Relaxed structures from a DFT study of these cases:
- solid Bi(C3HF6O)3(py)2 (C3HF6O has SMILES [O-]C(C(F)(F)F)C(F)(F)F); molecular crystal
- gaseous Bi(C3HF6O)3(py)2 (C3HF6O has SMILES [O-]C(C(F)(F)F)C(F)(F)F)

They can include metastable forms, forms that only their symmetry keeps from distorting, and reference structures, such as a clean host or a free molecule. Many lattices were held, and may come from another functional.

The crystal (BiC19H13N2O3F18), relaxed in rev-vdW-DF2 with the lattice free:
{"group": "P3_2", "cell": {"a": 13.95, "c": 11.819}, "sites": [["Bi", "3a", 0.3262, 0.2649, 0.8349], ["C", "3a", 0.0186, 0.1655, 0.8572], ["C", "3a", 0.0361, 0.7023, 0.4483], ["C", "3a", 0.0366, 0.2952, 0.6964], ["C", "3a", 0.0406, 0.5172, 0.9293], ["C", "3a", 0.0586, 0.5653, 0.363], ["C", "3a", 0.0794, 0.6027, 0.0256], ["C", "3a", 0.082, 0.6924, 0.5493], ["C", "3a", 0.0966, 0.2735, 0.794], ["C", "3a", 0.1056, 0.5505, 0.4605], ["C", "3a", 0.1174, 0.615, 0.5556], ["C", "3a", 0.1875, 0.6209, 0.0807], ["C", "3a", 0.243, 0.0234, 0.5919], ["C", "3a", 0.2492, 0.1363, 0.6046], ["C", "3a", 0.2517, 0.1892, 0.4892], ["C", "3a", 0.5235, 0.1947, 0.8669], ["C", "3a", 0.5761, 0.3788, 0.2307], ["C", "3a", 0.5855, 0.2867, 0.2592], ["C", "3a", 0.6042, 0.3847, 0.8906], ["C", "3a", 0.6057, 0.3105, 0.5885], ["F", "3a", 0.0109, 0.4134, 0.967], ["F", "3a", 0.0209, 0.2571, 0.3638], ["F", "3a", 0.0323, 0.7438, 0.8377], ["F", "3a", 0.0514, 0.2036, 0.1995], ["F", "3a", 0.0746, 0.1556, 0.9478], ["F", "3a", 0.0883, 0.0147, 0.1256], ["F", "3a", 0.1091, 0.3903, 0.6418], ["F", "3a", 0.1207, 0.5448, 0.8488], ["F", "3a", 0.1589, 0.1253, 0.4269], ["F", "3a", 0.179, 0.5264, 0.1242], ["F", "3a", 0.2145, 0.6938, 0.1681], ["F", "3a", 0.2172, 0.0047, 0.9505], ["F", "3a", 0.237, 0.0737, 0.231], ["F", "3a", 0.2749, 0.6647, 0.0076], ["F", "3a", 0.3336, 0.0302, 0.5405], ["F", "3a", 0.3413, 0.2097, 0.4252], ["F", "3a", 0.3574, 0.0497, 0.0652], ["F", "3a", 0.4899, 0.441, 0.5427], ["H", "3a", 0.0079, 0.7624, 0.44], ["H", "3a", 0.0481, 0.5172, 0.2864], ["H", "3a", 0.0899, 0.7448, 0.6213], ["H", "3a", 0.1002, 0.683, 0.9866], ["H", "3a", 0.1181, 0.3413, 0.8559], ["H", "3a", 0.1325, 0.4893, 0.4613], ["H", "3a", 0.1537, 0.6051, 0.6334], ["H", "3a", 0.1696, 0.1189, 0.6437], ["H", "3a", 0.4495, 0.1172, 0.8432], ["H", "3a", 0.4964, 0.3756, 0.2329], ["H", "3a", 0.5124, 0.2092, 0.284], ["H", "3a", 0.524, 0.2982, 0.6092], ["H", "3a", 0.5429, 0.1367, 0.5513], ["N", "3a", 0.0245, 0.64, 0.3569], ["N", "3a", 0.5152, 0.2867, 0.8644], ["O", "3a", 0.0839, 0.8144, 0.0826], ["O", "3a", 0.3425, 0.2061, 0.6671], ["O", "3a", 0.4335, 0.43, 0.7737]]}

A free molecule (1 Bi, 19 C, 18 F, 13 H, 2 N and 3 O atoms), relaxed in rev-vdW-DF2:
56
pbc="F F F"
H -3.762 -1.578 4.906
H -2.903 -3.7 -4.695
H -1.319 -1.265 5.428
H -4.468 -1.705 2.494
H -0.954 -4.826 -3.567
H -3.576 -1.402 -3.917
H 0.301 -1.071 3.526
H -2.716 -1.501 0.72
H 0.231 -3.615 -1.731
H -2.279 -0.338 -2.042
H 1.277 0.664 -2.996
H 2.853 1.366 0.909
H -0.027 2.305 0.165
F 3.33 2.028 -3.904
F 2.127 3.036 -2.369
F 4.027 2.095 -1.819
F 4.142 -0.689 -2.006
F 2.223 -1.714 -2.294
F 3.202 -0.719 -3.991
F 1.561 3.245 2.109
F 3.571 2.908 2.932
F 1.807 2.109 3.97
F 3.092 -0.407 3.709
F 4.705 0.437 2.479
F 3.376 -1.105 1.647
F -0.712 2.093 -2.416
F -1.275 3.948 -1.387
F -2.767 2.366 -1.715
F -1.475 1.867 2.279
F -1.987 3.737 1.249
F -3.231 1.944 0.976
O 1.805 0.673 -0.964
O 1.162 0.507 1.811
O -1.142 0.559 -0.214
C -3.023 -1.511 4.105
C -2.363 -3.204 -3.886
C -1.672 -1.34 4.399
C -3.42 -1.584 2.77
C -1.285 -3.832 -3.264
C -2.74 -1.931 -3.457
C -0.762 -1.246 3.349
C -2.449 -1.481 1.779
C -0.626 -3.16 -2.238
C -2.027 -1.331 -2.421
N -1.146 -1.321 2.064
N -0.987 -1.936 -1.821
C 2.925 1.961 -2.602
C 2.961 -0.599 -2.661
C 2.35 2.33 2.745
C 3.417 0.013 2.456
C -1.461 2.604 -1.393
C -1.947 2.383 1.113
C 2.145 0.662 -2.301
C 2.437 1.056 1.889
C -1.048 1.94 -0.063
Bi 0.522 -0.726 0.153

A free molecule (1 Bi, 19 C, 18 F, 13 H, 2 N and 3 O atoms), relaxed in rev-vdW-DF2:
56
pbc="F F F"
H -2.957 4.328 4.018
H -4.504 -3.803 -3.102
H -4.102 3.284 2.034
H -0.766 3.357 4.788
H -3.938 -1.391 -3.557
H -3.392 -4.947 -1.154
H -3.006 1.342 0.903
H 0.191 1.408 3.538
H -2.286 -0.239 -2.056
H -1.771 -3.652 0.232
H 0.611 -2.541 -1.976
H 3.08 -0.165 0.582
H 1.139 1.606 -1.117
F 2.905 -3.42 -2.998
F 2.423 -1.301 -3.308
F 3.851 -1.876 -1.749
F 2.864 -3.558 0.235
F 0.7 -3.455 0.575
F 1.496 -4.723 -1.03
F 3.382 2.365 0.157
F 4.93 1.504 1.458
F 3.272 2.652 2.33
F 2.758 0.326 3.853
F 4.29 -0.829 2.781
F 2.182 -1.449 2.698
F 0.833 2.34 -3.575
F -1.325 1.999 -3.313
F 0.071 0.317 -3.202
F 0.557 4.162 -1.561
F -1.511 3.607 -1.058
F 0.075 3.386 0.435
O 1.449 -1.132 -0.663
O 1.413 0.833 1.378
O -0.818 0.946 -0.704
C -2.519 3.466 3.511
C -3.793 -3.266 -2.471
C -3.158 2.891 2.414
C -1.306 2.931 3.942
C -3.482 -1.932 -2.726
C -3.18 -3.904 -1.393
C -2.559 1.801 1.789
C -0.774 1.838 3.262
C -2.566 -1.283 -1.9
C -2.277 -3.183 -0.617
N -1.394 1.282 2.207
N -1.969 -1.898 -0.864
C 2.69 -2.233 -2.357
C 1.675 -3.529 -0.408
C 3.593 1.756 1.36
C 3.023 -0.354 2.704
C -0.086 1.629 -2.87
C -0.204 3.254 -0.89
C 1.512 -2.32 -1.36
C 2.754 0.47 1.431
C 0.073 1.805 -1.346
Bi -0.149 -0.504 0.71
